DFT results

Al4SnS7 (Pmn21, no. 31); DFT (r2SCAN); rms vibrational amplitude of Al in the a direction at 298 K: 0.104 Å; rms vibrational amplitude of Al in the b direction at 298 K: 0.110 Å; square root of the c-axis mean-square displacement (MSD) of Al at 298 K: 0.103 Å; rms vibrational amplitude of Sn in the a direction at 298 K: 0.131 Å; rms vibrational amplitude of Sn in the b direction at 298 K: 0.136 Å; square root of the c-axis mean-square displacement (MSD) of Sn at 298 K: 0.145 Å
wadsleyite (dimagnesium silicate) (Imma, no. 74); DFT (r2SCAN); E_above_hull: 38 meV atom⁻¹; cohesive energy: 5.82 eV atom⁻¹; D_calc: 3.47 g/cc; vs experiment: density 3.474 g/cm³ (wadsleyite (beta), anhydrous)
Ag2BiScS4 (P2/m, no. 10), conduction electrons; r2SCAN with spin–orbit coupling (remark: The undoped crystal's own electrons and holes change the coefficient by 10 μV/K or more up to 10¹⁸ per cm³ at 900 K, and the second set's often at heavier doping and lower temperature too. Those values hang on the gap, and on giving electrons and holes the same relaxation time. r2SCAN usually makes a gap too narrow. HSE06 gives these bands a gap of 1.15 eV); Seebeck coefficient S at T = 600 K and doping concentration 1e+18 cm⁻³: -629 μV K⁻¹; Seebeck coefficient S at T = 600 K and doping concentration 1e+19 cm⁻³: -433 μV K⁻¹; Seebeck coefficient S at T = 600 K and doping concentration 1e+20 cm⁻³: -253 μV K⁻¹; Seebeck coefficient S at T = 600 K and doping concentration 1e+21 cm⁻³: -106 μV K⁻¹
CoFeF6 (P-1, no. 2); r2SCAN+U and HSE06; ωLO,max: 678 cm-1
lithium iron(III) diphosphate (P21, no. 4); r2SCAN+U and HSE06 (remark: signs depend on the cell's orientation); piezo constant e34: 0.21 C m⁻²; piezo constant e36: -0.07 C m⁻²
Ba2Cd2As3 (C2/m, no. 12), T = 300 K; r2SCAN+rVV10; cubic anharmonic force as a percentage of the harmonic force at classical thermal displacements: 22; percentage of the inverse lifetime of heat-carrying phonons due to four-phonon collisions: 6; coherences' conductivity κC as a percentage of total lattice thermal conductivity: 8
LiDyS2 (R-3m, no. 166); DFT (r2SCAN); nearest-neighbour bond length d(Dy–S): 2.73 Å; nearest-neighbour bond length d(Li–S): 2.73 Å
InSb2S4F (C2/m), holes; HSE06 with spin–orbit coupling; Seebeck coefficient S at T = 600 K and doping concentration 1e+18 cm⁻³: 669 μV K⁻¹; Seebeck coefficient S at T = 600 K and doping concentration 1e+19 cm⁻³: 471 μV K⁻¹; Seebeck coefficient S at T = 600 K and doping concentration 1e+20 cm⁻³: 274 μV K⁻¹; Seebeck coefficient S at T = 600 K and doping concentration 1e+21 cm⁻³: 104 μV K⁻¹